{"formula": "ZrBa₂F₈", "sg": "Pnma", "xc": "r²SCAN", "isochoric specific heat at 298 K [J/(g K)]": 0.461}
{"formula": "CrAg₂O₄", "sg": "Fd-3m", "xc": "r²SCAN", "isochoric specific heat at 298 K [J/(g K)]": 0.420}
{"formula": "FeI₃O₉", "sg": "P6₃", "xc": "r²SCAN", "isochoric specific heat at 298 K [J/(g K)]": 0.430}
{"formula": "Na3GaS3", "sg": "P21/c", "xc": "r²SCAN", "isochoric specific heat at 298 K [J/(g K)]": 0.690}
{"formula": "K3Zn(NO3)Cl4", "sg": "Pnma", "xc": "r²SCAN", "isochoric specific heat at 298 K [J/(g K)]": 0.648}
{"formula": "CuAsS₂", "sg": "Pnma", "xc": "r2SCAN+rVV10", "isochoric specific heat at 298 K [J/(g K)]": 0.450}
{"formula": "ordered In₀.₂₅Ga₀.₇₅N", "sg": "P-43m", "xc": "r²SCAN", "isochoric specific heat at 298 K [J/(g K)]": 0.380}
{"formula": "In₄CdBr₆", "sg": "P4/mnc", "xc": "r2SCAN+rVV10", "isochoric specific heat at 298 K [J/(g K)]": 0.258}
{"formula": "Na₂Si₂O₅", "sg": "P2₁/c", "xc": "r²SCAN", "isochoric specific heat at 298 K [J/(g K)]": 0.839}
{"formula": "Ca3Mg2Fe(CO3)6", "sg": "P-1", "xc": "r2SCAN+U", "isochoric specific heat at 298 K [J/(g K)]": 0.794}
{"formula": "CdUO4", "sg": "Cmmm", "xc": "r²SCAN", "isochoric specific heat at 298 K [J/(g K)]": 0.295}
{"formula": "InAlO3", "sg": "Pnma", "xc": "r²SCAN", "isochoric specific heat at 298 K [J/(g K)]": 0.474}
{"formula": "Be₂MgSe₃", "sg": "Cc", "xc": "r²SCAN", "isochoric specific heat at 298 K [J/(g K)]": 0.453}
{"formula": "In₄ZnP₄S", "sg": "R3m", "xc": "r2SCAN+rVV10", "isochoric specific heat at 298 K [J/(g K)]": 0.331}
{"formula": "Ta₂Sr₂O₇", "sg": "C2/m", "xc": "r²SCAN", "isochoric specific heat at 298 K [J/(g K)]": 0.331}
{"formula": "InBiBa₂S₅", "sg": "Cmc2₁", "xc": "r2SCAN+rVV10", "isochoric specific heat at 298 K [J/(g K)]": 0.279}
{"formula": "VNiF₆", "sg": "P-1", "xc": "r2SCAN+U", "isochoric specific heat at 298 K [J/(g K)]": 0.725}
{"formula": "Be2SnGeP4", "sg": "I-4", "xc": "r²SCAN", "isochoric specific heat at 298 K [J/(g K)]": 0.480}
{"formula": "PtZnMgO₄", "sg": "Imma", "xc": "r²SCAN", "isochoric specific heat at 298 K [J/(g K)]": 0.368}
{"formula": "rock salt BaSe", "xc": "r2SCAN+rVV10", "isochoric specific heat at 298 K [J/(g K)]": 0.226}
{"formula": "VSn₂BaF₈", "sg": "P-1", "xc": "r2SCAN+U", "isochoric specific heat at 298 K [J/(g K)]": 0.465}
{"formula": "CrGa₂InS₆", "sg": "C2/c", "xc": "r²SCAN", "isochoric specific heat at 298 K [J/(g K)]": 0.447}
{"formula": "CrScO₃", "sg": "Pnma", "xc": "r2SCAN+U", "isochoric specific heat at 298 K [J/(g K)]": 0.630}
{"formula": "NiLa₆Ge₂S₁₄", "sg": "P3", "xc": "r²SCAN", "isochoric specific heat at 298 K [J/(g K)]": 0.354}
{"formula": "Ca4SnTe5", "sg": "I4/mmm", "xc": "r2SCAN+rVV10", "isochoric specific heat at 298 K [J/(g K)]": 0.264}
{"formula": "Mn₅O₉F", "sg": "P1", "xc": "r2SCAN+U+rVV10", "isochoric specific heat at 298 K [J/(g K)]": 0.599}
{"formula": "half-Heusler ZrPdPb", "sg": "F-43m", "xc": "r²SCAN", "isochoric specific heat at 298 K [J/(g K)]": 0.178}
{"formula": "C₄H₆NiO₆", "sg": "P2₁/c", "xc": "r2SCAN+U+rVV10", "isochoric specific heat at 298 K [J/(g K)]": 0.884}
{"formula": "MoInO₄", "sg": "P2₁/c", "xc": "r2SCAN+U", "isochoric specific heat at 298 K [J/(g K)]": 0.414}
{"formula": "V₂SiO₄", "sg": "Pnma", "xc": "r2SCAN+U", "isochoric specific heat at 298 K [J/(g K)]": 0.621}
{"formula": "Y₂CuS₂O₁₄Te₂", "sg": "P-1", "xc": "r²SCAN", "isochoric specific heat at 298 K [J/(g K)]": 0.471}
{"formula": "YInP₂O₈", "sg": "I-4m2", "xc": "r²SCAN", "isochoric specific heat at 298 K [J/(g K)]": 0.504}